First-principles data

Within r²SCAN+rVV10//rev-vdW-DF2, the reaction Pt(MeCp)(CH3)* → Pt(MeCp)* + CH3* on Si-terminated PtSi(011) (axes b < a < c) (remark: the same calculation in rev-vdW-DF2 missed its lab check) is found to have an activation barrier from the adsorbed reactant of 0.14 eV.